strontium palladium bromide SrPdBr6 (R-3, no. 148)
functional: HSE06
volumetric mass density: 4.476 g/cm^3
mean nearest-neighbor separation: 2.555 Å
unit-cell edge length a: 6.775 Å
cell parameter along the c axis: 18.86 Å
⟨d_NN⟩ (Pd site, 6-fold coordination): 2.471 Å

silver gold cadmium antimonide Ag7AuCd2Sb (Cm, no. 8)
functional: HSE06
remark: doubtful: it includes the strain energy of another functional's geometry
heat of formation: -0.06 eV atom⁻¹

chalcopyrite AgAlS2 (I-42d), +1.5% shear strain between [110] and [001]
functional: vdW-DF2
electron effective mass: 0.21 mₑ

hafnium selenide Hf5Se4 (I4/m, no. 87)
functional: SevenNet-0 (machine-learned potential)
frequency of the lowest Γ-point optical mode (negative values denote imaginary frequencies): 36.83 1/cm

Be8ZrTa3 (Fmmm)
functional: PET-OMat-S (machine-learned potential)
mean atomic volume: 11.9 Å³ per atom

Co-Pt-Ni compound CoPtNi (P3m1, no. 156)
functional: WC
net magnetization: 0.91 μB per atom

ordered Zr0.75Ti0.25Se2 (Imm2, no. 44)
functional: HSE06
mean atomic volume: 25.5 Å³ per atom

monoclinic AlNbO4 (C2/m, no. 12), +1.5% strain applied along the [010] axis
functional: PET-MAD-S 1.6+D3(BJ) (machine-learned potential)
mean atomic volume: 11.8 Å³ per atom